formula; system; method; remark; closest bonding distance of adsorbate Br to surface Ru [Å]
atomic Br on Ru(0001)-(1×1)-H (H in fcc hollows); coverage 0.99 per nm²; r²SCAN+rVV10; a bond of the surface opens; 2.62
Br2 adsorbed on bare RuAl(110); coverage 1.00 per nm², reacted: split into 2 × Br (on Ru), 1 Br-Br bond opened; vdW-DF2; -; 2.69